Calculated properties

MgAgAs-type AuScSn; TASK; calculated excess of the least direct gap over the band gap in TASK: 1.18 eV
Ga<sub>2</sub>S<sub>4</sub>Sr (space group Fddd, No. 70); r2SCANh; calculated band gap: 3.9 eV [observed: band gap = 4.4 eV (orthorhombic)]
Tm3Fe2Ge3 (space group Cmcm); r2SCAN (remark: 4f moments left out); net magnetic moment: 0.0 μB per atom
Mg3CdO4 (space group Cm), temperature: 300, mass of: Cd, mass: 65.4; Boltzmann equation in r2SCAN, with Cd's mass set to 65.4; mean lattice thermal conductivity at 300 K by the Boltzmann equation in r2SCAN, with one element's mass changed: 23.72 W/(m K); lattice thermal conductivity in its best direction at 300 K by the Boltzmann equation in r2SCAN, with one element's mass changed: 29.98 W/(m K); lattice thermal conductivity in its worst direction at 300 K by the Boltzmann equation in r2SCAN, with one element's mass changed: 19.91 W/(m K); ratio of the best direction's lattice thermal conductivity to the worst's at 300 K by the Boltzmann equation in r2SCAN, with one element's mass changed: 1.51; mean lattice thermal conductivity with one isotope of each element at 300 K by the Boltzmann equation in r2SCAN, with one element's mass changed: 24.89 W/(m K); mean width of the phonons, as a share of their frequency, at 300 K by the Boltzmann equation in r2SCAN, with one element's mass changed: 0.70 %